* gas-phase reaction ZrCp2(OtBu)2 → ZrCp2(OH)(OtBu) + Me2C=CH2: ωB97M(2)//PBE0-D3(BJ) (remark: not checked against measurements) ΔH_rxn at 298 K 76.6 kJ mol⁻¹
* gas-phase reaction SiCl3OCH(CH2N(CH3)2)(CH3) → SiCl3OC(CH2)(CH3) + HN(CH3)2: PBE0-D3(BJ) (remark: not checked against measurements) Δ_rH(298 K) 85.5 kJ mol⁻¹, Δ_rS(298 K, 1 bar) 201 J/(mol K)
* gas-phase ligand substitution of GaF3 with SiH3N(CH3)2, giving Ga(N(CH3)2)F2 and releasing SiH3F: ωB97M-V//ωB97X-D3(BJ) (remark: not checked against measurements) Δ_rH(298 K) -56.8 kJ mol⁻¹, free enthalpy of reaction Δ_rG at 100 °C and 1 bar -53.9 kJ mol⁻¹, free enthalpy of reaction Δ_rG at 200 °C and 1 bar -52.8 kJ mol⁻¹, free enthalpy of reaction Δ_rG at 300 °C and 1 bar -51.5 kJ mol⁻¹, free enthalpy of reaction Δ_rG at 400 °C and 1 bar -50.2 kJ mol⁻¹
* the gas-phase reaction Sn(tBu)(NMe2)3 → SnH(NMe2)3 + Me2C=CH2: r²SCAN-D4//PBE0-D3(BJ) (remark: not checked against measurements) ΔH_rxn at 298 K 86.5 kJ mol⁻¹
* gas-phase reaction InMe2(OiPr) → InMe2(OH) + propene: ωB97M(2)//PBE0-D3(BJ) (remark: not checked against measurements) ΔH_rxn at 298 K 60.6 kJ mol⁻¹
* the gas-phase reaction AsH2(tBu) → As(tBu) + H2: ωB97M(2)//PBE0-D3(BJ) (remark: not checked against measurements) ΔH_rxn at 298 K 169.3 kJ mol⁻¹
* gas-phase reaction CF3CHO → CF3CO + H: CCSD(T)//PBE0-D3(BJ) (remark: not checked against measurements) Δ_rH(298 K) 386.0 kJ mol⁻¹
* gas-phase reaction Cu(P(CH3)3)(acac) → Cu(acac) + P(CH3)3, acac: acetylacetonate: r²SCAN+rVV10//PBE0-D3(BJ) (remark: not checked against measurements) Δ_rH(298 K) 201.5 kJ mol⁻¹
* gas-phase reaction Ni(CH2CHCH2)2 → NiH(CH2CHCH2) + CH2CCH2: r²SCAN+rVV10//PBE0-D3(BJ) (remark: not checked against measurements) Δ_rH(298 K) 322.7 kJ mol⁻¹
* gas-phase reaction AlMe2Cl + H2O → AlMeCl(OH) + CH4: ωB97M(2)//PBE0-D3(BJ) (remark: not checked against measurements) ΔH_rxn at 298 K -138.9 kJ mol⁻¹
* gas-phase reaction Al(C2H5)2(EtCp) → AlH(C2H5)(EtCp) + C2H4: r²SCAN-D4//PBE0-D3(BJ) (remark: the same calculation in ωB97M-V missed its lab check) Δ_rH(298 K) 120.1 kJ mol⁻¹
* metathesis reaction RuF5 + SiH2Cl2 → RuHF4 + SiHCl2F in the gas phase: CCSD(T)//ωB97X-D3(BJ) (remark: not checked against measurements) Δ_rH(298 K) -245.5 kJ mol⁻¹
* the gas-phase reaction Sc(MeCp)3 → Sc(cyclo[C(CH2)CHCHCHCH])(MeCp) + cyclo[C(CH3)CHCH2CHCH]: r²SCAN+rVV10//PBE0-D3(BJ) (remark: not checked against measurements) Δ_rH(298 K) 197.4 kJ mol⁻¹
* gas-phase reaction SiI(CH3)3 → Si(CH2)(CH3)2 + HI: rev-vdW-DF2//PBE0-D3(BJ) (remark: not checked against measurements) Δ_rH(298 K) 290.1 kJ mol⁻¹
* gas-phase reaction SiH3(tBu) → SiH2 + isobutane: ωB97M(2)//PBE0-D3(BJ) ΔH_rxn at 298 K 217.8 kJ mol⁻¹
* gas-phase reaction MoF6 + Si(NH2)4 → Mo(NH2)F5 + SiF(NH2)3, second reactant: a molecular model of an amino group; surface modeled: silicon nitride: PBE0-D3(BJ)//ωB97X-D3(BJ) (remark: not checked against measurements) Δ_rH(298 K) -66.4 kJ mol⁻¹
* the gas-phase abstraction Mo(PhEt)2 + OH → Mo(cyclo[C(CHCH3)CHCHCHCHCH])(PhEt) + H2O, PhEt: ethylbenzene: PBE0-D3(BJ)//ωB97X-D3(BJ) (remark: the same calculation in ωB97M-V missed its lab check on transition metals' reaction enthalpies) Δ_rH(298 K) -125.7 kJ mol⁻¹
* gas-phase reaction AlH2Cp → AlHCp + H: r²SCAN-D4//PBE0-D3(BJ) (remark: not checked against measurements) Δ_rH(298 K) 315.3 kJ mol⁻¹
* gas-phase reaction NHNH → H2 + N2: rev-vdW-DF2//PBE0-D3(BJ) (remark: not checked against measurements) Δ_rH(298 K) -177.8 kJ mol⁻¹
* gas-phase reaction SiMe3(NC4H8) + HF → SiMe2F(NC4H8) + CH4, NC4H8: pyrrolidino: PBE0-D3(BJ) ΔH_rxn at 298 K -153.5 kJ mol⁻¹, entropy change of the reaction at 298 K and 1 bar -4 J/(mol K)
* gas-phase reaction Al(CH3)3 + SiH3NHSiH3 → Al(N(SiH3)2)(CH3)2 + CH4, second reactant: a molecular model of an imide bridge; surface modeled: silicon nitride: PW6B95-D3(BJ)//ωB97X-D3(BJ) (remark: not checked against measurements) Δ_rH(298 K) -119.2 kJ mol⁻¹
* gas-phase reaction SiH3(NsBu2) + HF → SiH2F(NsBu2) + H2: ωB97M(2)//PBE0-D3(BJ) ΔH_rxn at 298 K -145.1 kJ mol⁻¹
* the gas-phase reaction PdCp2 + H2O → PdCp(OH) + CpH: r²SCAN-D4//PBE0-D3(BJ) (remark: not checked against measurements; a ground state's spin is unsure) ΔH_rxn at 298 K 119.7 kJ mol⁻¹
* the gas-phase reaction Si(nPr)(OMe)3 + HF → SiF(OMe)3 + C3H8: ωB97M(2)//PBE0-D3(BJ) ΔH_rxn at 298 K -150.4 kJ mol⁻¹
* the gas-phase reaction CH3CHNH → CH3CN + H2: PBE0-D3(BJ) (remark: not checked against measurements) Δ_rH(298 K) 59.1 kJ mol⁻¹, Δ_rS(298 K, 1 bar) 111 J/(mol K)
* gas-phase reaction TaF5 + H2 → TaHF4 + HF: ωB97M-V//PBE0-D3(BJ) (remark: not checked against measurements) ΔH_rxn at 298 K 157.8 kJ mol⁻¹, ΔG (298 K, 1 bar) 148 kJ mol⁻¹, ΔG (500 K, 1 bar) 141 kJ mol⁻¹, ΔG (700 K, 1 bar) 135 kJ mol⁻¹
* the gas-phase reaction La(OiPr)3 + H2O → La(OH)(OiPr)2 + iPrOH: r²SCAN-D4//PBE0-D3(BJ) (remark: not checked against measurements) ΔH_rxn at 298 K 9.4 kJ mol⁻¹
* metathesis reaction NbBr5 + SiH2Cl2 → NbBr4Cl + SiH2BrCl in the gas phase: ωB97M-V//ωB97X-D3(BJ) (remark: not checked against measurements) Δ_rH(298 K) 3.9 kJ mol⁻¹, free enthalpy of reaction Δ_rG at 100 °C and 1 bar -1.2 kJ mol⁻¹, free enthalpy of reaction Δ_rG at 200 °C and 1 bar -2.8 kJ mol⁻¹, free enthalpy of reaction Δ_rG at 300 °C and 1 bar -4.4 kJ mol⁻¹, free enthalpy of reaction Δ_rG at 400 °C and 1 bar -6.0 kJ mol⁻¹
* the gas-phase reaction Hf(MeCp)2Me(OMe) + H2O → Hf(MeCp)2Me(OH) + MeOH: r²SCAN-D4//PBE0-D3(BJ) (remark: not checked against measurements) ΔH_rxn at 298 K 9.3 kJ mol⁻¹
* formation of IrH(Me-amd)(SiH3)(CO)2 from Ir(Me-amd)(CO)2 and SiH4 by gas-phase oxidative addition, Me-amd: N,N'-dimethylacetamidinate: PW6B95-D3(BJ)//ωB97X-D3(BJ) (remark: the same calculation in ωB97M-V missed its lab check on transition metals' reaction enthalpies) Δ_rH(298 K) -43.5 kJ mol⁻¹
* gas-phase reaction La(NEtMe)3 + H2O → La(NEtMe)2(OH) + HNEtMe: ωB97M(2)//PBE0-D3(BJ) (remark: not checked against measurements) ΔH_rxn at 298 K -75.5 kJ mol⁻¹
* the gas-phase reaction CoCl2 → CoCl + Cl: rev-vdW-DF2//PBE0-D3(BJ) Δ_rH(298 K) 403.6 kJ mol⁻¹